DFT results

HSE06 gives niobium incorporated on the silicon sublattice in alpha-quartz silica (charge 0, spin 1/2, about C2 symmetry, nucleus: O with 2 Si at 1.62 Å, 3.49 Å from the atom with the most spin, mean of 2 alike) a Fermi contact hyperfine coupling a<sub>iso</sub> of ¹⁷O of -1.91 MHz, an A<sub>dip</sub>(¹⁷O) (A∥ = A<sub>iso</sub> + 2A_dip) of -0.36 MHz, an e²qQ/h for ¹⁷O of -5.39 MHz, a quadrupole asymmetry parameter of 0.28, a Voronoi spin population of the atom of 0.004 electrons and an integrated p spin density inside the atomic PAW sphere of 0.001 electrons. HSE06 gives an oxygen interstitial in ferroelectric orthorhombic hafnia (charge -1, spin 1/2, about C1 symmetry, nucleus: O with 3 Hf at 2.01 to 2.22 Å, 3.93 Å from the atom with the most spin) (remark: this charge is never the stable one; the electron may be partly the host's own) a Fermi contact hyperfine coupling a<sub>iso</sub> of ¹⁷O of -2.22 MHz, an A<sub>dip</sub>(¹⁷O) (A∥ = A<sub>iso</sub> + 2A_dip) of -3.17 MHz, an e²qQ/h for ¹⁷O of 2.07 MHz, a quadrupole asymmetry parameter of 0.26, a Voronoi spin population of the atom of 0.016 electrons and an integrated p spin density inside the atomic PAW sphere of 0.014 electrons.